Simulation summary

Compound	Symmetry	Method	Remark	Result
Pm3̄m SrTiO₃ (100) covered by Pm3̄m KMgF₃ (100)	-	r²SCAN+rVV10	-	work of separation 1.94 J m-2; shortest interatomic distance across the interface 1.98 Å; interfacial dipole shift 0.885 eV
Pm3̄m SrZrO₃ (110) covered by R3̄c TeO₃ (112̄0)	-	r²SCAN+rVV10	-	work of separation 2.36 J m-2; shortest interatomic distance across the interface 1.88 Å; interfacial dipole shift 3.30 eV
V₂WCo	P4/mmm	r²SCAN	-	heat of formation -0.1 eV per atom
P6₃mc GaN (112̄0) grown on I4̄2d CaGeN₂ (001)	-	r²SCAN+rVV10 with HSE06 band edges	-	VBO (GaN − CaGeN₂) 0.596 eV; CBO (GaN − CaGeN₂) -0.214 eV
SiGe (001) with a Hf overlayer	-	r²SCAN with HSE06 band edges	-	electron Schottky barrier 0.254 eV; hole Schottky barrier 0.781 eV
Pnnm CuSe₂ (101) on top of I4/mmm SnF₄ (001)	-	r²SCAN+rVV10 with HSE06 band edges	this method failed a lab check: a barrier's change between two metals on one substrate	electron Schottky barrier 0.0822 eV; hole Schottky barrier 5.46 eV
Fm3̄m NaCl (100) grown on P4/nmm AgLaOS (001), coincidence cell 2	-	r²SCAN+rVV10 with HSE06 band edges	-	VBO (NaCl − AgLaOS) -3.51 eV; CBO (NaCl − AgLaOS) 0.783 eV
P63mc GaN(11-20) on Fd-3m Si(110), fit 2	-	r²SCAN+rVV10	-	work of separation 2.65 J m-2; shortest interatomic distance across the interface 1.78 Å; interfacial dipole shift -0.619 eV
L12 VCo₃	-	PBEsol	-	shear modulus of elasticity 171 GPa; elastic modulus 427 GPa
P3̄m1 MgBr₂ (0001) covered by P3̄m1 NiTe₂ (0001)	-	r²SCAN+rVV10	this method failed a lab check: work of separation	work of separation 0.252 J m-2
BeTe (110) with a Tb overlayer	-	r²SCAN	-	γ_int -1.30 J m-2
Pnma LaYO₃ (100) grown on R3̄m KDyS₂ (101̄4)	-	r²SCAN+rVV10 with HSE06 band edges	4f levels left out	VBO (LaYO₃ − KDyS₂) -1.29 eV; CBO (LaYO₃ − KDyS₂) 1.90 eV
P6₃mc AlN (101̄0) covered by P6̄m2 WC (101̄0)	-	r²SCAN+rVV10	this method failed a lab check: work of separation	work of separation 2.11 J m-2
amorphous Si0.6Nd0.4O1.1N0.47 on 4H-SiC	-	r²SCAN	a learned potential made the glass	density of the insulating layer 4.51 g/cm³; insulator ε∞ 3.50
interface of Ge with AlP₀.₅₆₂₅As₀.₄₃₇₅ (substrate: GaAs(110))	-	HSE06 + SOC	-	VBO (Ge − AlP0.5625As0.4375) 1.43 eV; calculated energy gap of Ge 0.711 eV; calculated energy gap of AlP0.5625As0.4375 1.99 eV
Fm3̄m Ir₂P (110) on top of Pmc2₁ AlGaN₂ (100) [wurtzite (11-20)]	-	r²SCAN+rVV10 with HSE06 band edges	this method failed a lab check: a barrier's change between two metals on one substrate	electron Schottky barrier 2.13 eV; hole Schottky barrier 2.26 eV